hybrid DFT (HSE06) predicts that tetragonal Ba3SnS5 (P4/ncc) has a calculated smallest valence-to-conduction band separation at the same k-point of 2.96 eV and a calculated band gap in the presence of spin-orbit coupling of 2.97 eV.

DFT (r2SCAN) predicts that triclinic K2ZrO2(O2) (P-1) (spin polarisation off) has a calculated smallest valence-to-conduction band separation at the same k-point of 3.97 eV.

hybrid DFT (HSE06) gives tetragonal ordered Hf0.5Zr0.5O2 (P-4m2) a calculated smallest valence-to-conduction band separation at the same k-point of 6.05 eV, a theoretical density of 8.31 g/cm3 and an E_hull (compound itself excluded from the hull) of 42 meV per atom.

hybrid DFT (HSE06) gives tetragonal K2ZnSiSe4 (I-42m) a calculated smallest valence-to-conduction band separation at the same k-point of 3.49 eV.

hybrid DFT (HSE06) predicts that monoclinic Sn2Nb2O7 (C2/m) has a calculated smallest valence-to-conduction band separation at the same k-point of 3.06 eV, a theoretical density of 5.57 g/cm3 and an E_hull (compound itself excluded from the hull) of 98 meV per atom.

r2SCAN+U gives monoclinic NiCr2Si2O8 (P21/c) a calculated smallest valence-to-conduction band separation at the same k-point of 3.05 eV.

hybrid DFT (HSE06) predicts that Cd3TeO6 (R-3) has a calculated smallest valence-to-conduction band separation at the same k-point of 2.48 eV and a calculated band gap in the presence of spin-orbit coupling of 2.44 eV.

hybrid DFT (HSE06) gives hexagonal MgCrN2 (P63/mmc) a calculated smallest valence-to-conduction band separation at the same k-point of 1.49 eV.

hybrid DFT (HSE06) predicts that Rb3Gd2ScO6 (C2/m) has a calculated smallest valence-to-conduction band separation at the same k-point of 4.94 eV and a calculated band gap in the presence of spin-orbit coupling of 4.87 eV.

hybrid DFT (HSE06) predicts that GaAsO4 (C2221) has a calculated smallest valence-to-conduction band separation at the same k-point of 5.41 eV.

hybrid DFT (HSE06) gives monoclinic B2S2O9 (C2) a calculated smallest valence-to-conduction band separation at the same k-point of 9.37 eV.

hybrid DFT (HSE06) gives cubic Zn6PdO8 (Fm-3m) a calculated smallest valence-to-conduction band separation at the same k-point of 3.00 eV, a calculated band gap in the presence of spin-orbit coupling of 2.97 eV, a theoretical density of 6.66 g/cm3 and an E_hull (compound itself excluded from the hull) of 96 meV per atom.

hybrid DFT (HSE06) predicts that HfTeS (Pnma) has a calculated smallest valence-to-conduction band separation at the same k-point of 0.39 eV and a calculated band gap in the presence of spin-orbit coupling of 0.31 eV.

HSEsol predicts that orthorhombic ZnIn2F6 (Pnma) has a calculated smallest valence-to-conduction band separation at the same k-point of 4.30 eV, a calculated band gap in the presence of spin-orbit coupling of 4.25 eV, a theoretical density of 4.52 g/cm3 and an E_hull (compound itself excluded from the hull) of 35 meV per atom.

DFT (r2SCAN) predicts that Hg2CdZnS4 (Cm) has a calculated smallest valence-to-conduction band separation at the same k-point of 0.50 eV.

hybrid DFT (HSE06) predicts that orthorhombic CuPSe (Pbcn) has a calculated smallest valence-to-conduction band separation at the same k-point of 1.62 eV and a calculated band gap in the presence of spin-orbit coupling of 1.42 eV.